With PBEsol, we obtain for diffusion of oxygen along the Σ3 (112)[1-10] symmetrical tilt grain boundary in body-centered cubic molybdenum (remark: the same calculation in r2SCAN missed its lab check; the saddle lies below the minimum in this method, so it's no true barrier) a minimum activation energy over directions, referenced to bulk diffusion of 1.05 eV and a minimum Qgb plus segregation energy, relative to lattice diffusion of -0.54 eV.

With r2SCAN, we obtain for Ge diffusion along the Σ9 (221)[1-10] symmetric tilt grain boundary in fcc Au (remark: this method missed its lab check; may depend on the cell's width) a minimum activation energy over directions, referenced to bulk diffusion of -0.17 eV and a minimum Qgb plus segregation energy, relative to lattice diffusion of -0.51 eV.